Calculated properties

the Cs + Au system (two neutral atoms in free space) (lowest state identified, atoms colliding head-on, vs. initial relative kinetic energy) was studied in scalar-relativistic LDA (remark: not checked against measurements), where its distance of closest approach at 1000 eV equals 0.778 Å and its distance of closest approach at 3000 eV equals 0.573 Å.
an isolated pair of neutral Cl and Ni atoms (lowest electronic state found, head-on collision, by centre-of-mass energy) was studied in scalar-relativistic LDA (remark: not checked against measurements), where its distance of closest approach at 1 eV equals 1.464 Å, its distance of closest approach at 3 eV equals 1.413 Å, its distance of closest approach at 10 eV equals 1.293 Å, its distance of closest approach at 30 eV equals 1.114 Å, its distance of closest approach at 100 eV equals 0.878 Å and its distance of closest approach at 300 eV equals 0.685 Å.
Within scalar-relativistic PBE0, the Ar + Cr system (two neutral atoms in free space) (lowest state identified, atoms colliding head-on, vs. initial relative kinetic energy) (remark: not checked against measurements) is found to have a distance of closest approach at 1 eV of 2.177 Å, a distance of closest approach at 3 eV of 1.867 Å, a distance of closest approach at 10 eV of 1.536 Å, a distance of closest approach at 30 eV of 1.242 Å, a distance of closest approach at 100 eV of 0.932 Å and a distance of closest approach at 300 eV of 0.705 Å.
the O + Cr system (two neutral atoms in free space) (lowest state identified, atoms colliding head-on, vs. initial relative kinetic energy) was studied in scalar-relativistic CCSD(T) (remark: not checked against measurements), where its distance of closest approach at 1000 eV equals 0.3686 Å and its distance of closest approach at 3000 eV equals 0.2284 Å.